DFT results

[ωB97X-D3(BJ)] TiCl4 + SiH(CH3)3 → TiHCl3 + SiCl(CH3)3 ligand-exchange transition state in the gas phase, on the S = 0 spin surface: Ti-Cl distance (breaking bond) = 2.34 Å, Ti-Cl Mayer bond order (breaking bond) = 0.74, Si-H distance (breaking bond) = 1.70 Å, Si-H Mayer bond order (breaking bond) = 0.35, Ti-H distance (forming bond) = 1.74 Å, Ti-H Mayer bond order (forming bond) = 0.56
[r2SCAN] Lu-substituted wurtzite AlN (16.7% cation-site substitution), stress-free, Al40Lu8N48 SQS supercell, one configuration (remark: not checked against measurements): lattice constant a = 3.211 Å, lattice constant c = 5.057 Å